BaRhBiO6 [P312]
functional: TPSSh
calculated widest gap near the Fermi level: 1.129 eV
largest spin moment on one atom: 1.055 μB

TaAu5 [P-62m], (10-10) surface, 17.1 Å film
functional: EAM (force field)
surface energy: 1.0 J/m²

MoSi2-type Cr₂Al, Be at the Al position (BeAl), dopant: Be, 11.1%
functional: OFR2
density of states within about 0.4 eV of the Fermi level: 0.745 states/eV per atom

RhCo₂Ni [P3m1]
functional: SevenNet-0 (machine-learned potential)
lowest optical phonon at the zone centre (negative if imaginary): 70.36 cm⁻¹

delafossite copper(I) aluminate [R3̄m], Rh at the Al position (RhAl), sublattice concentration 1/7
functional: HSE06
remark: doubtful: it includes the strain energy of another functional's geometry
substitution energy: 5.4 eV

NbGe₂ (niobium digermanide) [P6₄22], (0001)-oriented surface, 9.0-Å-thick slab
functional: HSE06
remark: doubtful: it includes the strain energy of another functional's geometry
surface energy: 2.1 J/m²

YZrCu₂Ga₂ [P6̄m2]
functional: PBEsol
calculated band gap: 0.0 eV

Na₂In₂AsP [P1̄]
functional: r2SCAN+D3(BJ)
remark: doubtful: it includes the strain energy of another functional's geometry
energy of mixing from NaInP and NaInAs in the C2/m structure: 0.901 meV/atom